DFT results

DFT-r2SCAN run on indium monoantimonide (InSb) finished: shear modulus = 23 GPa, Young's modulus = 58 GPa [measured: shear modulus 24.2 GPa (zincblende, isotropic polycrystal average), Young's modulus 61.9 GPa (zincblende, isotropic polycrystal average)]
DFT-r2SCAN run on TmIrSn (space group P-62m), (30-32) surface finished: work function = 4.01 eV
DFT-PBEsol run on Ba3Nb2S7 (space group I4/mmm) finished: logarithmic mean energy of the phonons that couple = 17.2 meV, product of λ and the phonons' mean square energy = 148 meV²
G0W0 from r²SCAN run on rock-salt magnesium monosulfide finished: theoretical band gap by G0W0 to which the spectrum is moved = 4.78 eV, theoretical band gap by G0W0 = 4.78 eV
r²SCAN+rVV10 run on Ag2HgGeS4 (space group I-42m) finished: density = 5.63 g/cm³, energy above competing phases = 11 meV/atom, cohesive energy = 3.21 eV/atom [measured: Ag2HgGeS4 (orthorhombic): density 5.629 g/cm³ (calculated from X-ray cell)]
Boltzmann equation in the hybrid HSE06 run on CaV2(PO4)2F2 (space group C2), temperature: 300 (remark: without scattering by spins) finished: mean lattice thermal conductivity at 300 K by the Boltzmann equation in HSE06 = 1.50 W/(m K), lattice thermal conductivity in its worst direction at 300 K by the Boltzmann equation in HSE06 = 1.37 W/(m K), ratio of the best direction's lattice thermal conductivity to the worst's at 300 K by the Boltzmann equation in HSE06 = 1.17
DFT-r2SCAN run on Ba8Ta7O24 (space group P3m1, no. 156) finished: spin polarisation of the current, negative for the minority spin = 0.00 %, lowest plasma frequency of any direction = 0.04 eV, highest plasma frequency of any direction = 1.37 eV, resistivity times mean free path = 108.7 10⁻¹⁶ Ω m², resistivity times mean free path, along the best axis = 72.6 10⁻¹⁶ Ω m², root-mean-square Fermi velocity = 2.49 10⁵ m/s
DFT-HSE06 run on MgBe2N2 (space group P-3m1, no. 164) finished: theoretical least direct gap = 6.56 eV
DFT-r2SCAN run on beta-Ga2Se3 (space group Cc), (100) surface (remark: may be polar) finished: surface energy = 0.47 J/m²
r²SCAN+rVV10 run on magnesium indium telluride (MgIn2Te4) (space group I-4, no. 82) finished: density = 5.14 g/cm³, energy above competing phases = -11 meV/atom, cohesive energy = 3.03 eV/atom [measured: MgIn2Te4 (β-Cu2HgI4 type, I-42m): density 5.39 g/cm³]
Boltzmann transport with scattering in proportion to the density of states (r²SCAN's bands fitted to HSE06's, with spin-orbit coupling) run on Ag2ZnSnTe4 (space group I-4), temperature: 900, bands: hse06, doping: 19 finished: Seebeck coefficient with 10¹⁹ electrons per cm³ at 900 K, with scattering in proportion to the density of states = -154 μV/K, Seebeck coefficient with 10¹⁹ holes per cm³ at 900 K, with scattering in proportion to the density of states = 291 μV/K
DFT-r2SCAN run on Ta4SiC2 (space group Cmcm) finished: density = 13.72 g/cm³, energy above competing phases = 65 meV/atom, cohesive energy = 7.98 eV/atom, states at Fermi level = 0.30 per eV per atom
G0W0 with spin-orbit coupling run on half-Heusler ZrNiSn (space group F-43m) finished: theoretical band gap = 1.02 eV [measured: band gap 0.66 eV (half-Heusler, single crystal, ARPES)]
DFT-r2SCAN run on chalcopyrite silver indium ditelluride finished: lattice thermal conductivity in its best direction at 300 K by the Boltzmann equation in r2SCAN = 2.01 W/(m K)
DFT-r2SCAN run on D022 titanium trialuminide (space group I4/mmm, no. 139) finished: ratio of the second-greatest to the greatest of the three principal plasma energies = 1, share of sunlight that a flat surface absorbs = 47 %, transmittance of daylight through a film 10 nm thick = 15 %, plasmonic quality −ε1/ε2 at 633 nm = 0.00, reflectance at 633 nm = 50 %, contrast of the reflectance between polarisations at 633 nm = 10 points
r²SCAN's bands fitted to HSE06's (with spin-orbit coupling) run on ordered Cd0.8Zn0.2Te (space group R3m, no. 160) finished: band gap of the bands used, in HSE06 with spin-orbit coupling = 1.28 eV
r²SCAN+U run on LiNbO3-type zinc metatitanate (space group R3c, no. 161) finished: shear modulus = 82 GPa, Young's modulus = 217 GPa
r²SCAN+U run on orthorhombic trinickel bis(arsenate), (131) surface finished: ionization potential = 6.93 eV
DFT-r2SCAN run on Zn4Al (space group R-3m, no. 166) finished: density = 6.52 g/cm³, energy above competing phases = 27 meV/atom, cohesive energy = 1.87 eV/atom, states at Fermi level = 0.28 per eV per atom
DFT-r2SCAN run on AgAlSiO4 (space group R3c) finished: density = 2.97 g/cm³, energy above competing phases = 68 meV/atom, cohesive energy = 5.69 eV/atom
strained cells' stresses (r²SCAN+rVV10) run on rhenium ditelluride (ReTe2) (space group P-1, no. 2) finished: longitudinal modulus, as AMSET was given it = 79 GPa
DFT-HSE06 run on SrCaLaBiO6 (space group Pc, no. 7), temperature: 300 finished: lattice thermal conductivity along c at 300 K by the Boltzmann equation in HSE06 = 2.21 W/(m K)
DFT-HSE06 run on ordered Hg0.25Zn0.75Te (space group Pmn21, no. 31) finished: theoretical band gap = 1.57 eV
DFT-r2SCAN run on Mg2NiTa2O8 (space group C2/m, no. 12) (remark: the magnetic order is undecided) finished: net magnetic moment = 0.15 μB per atom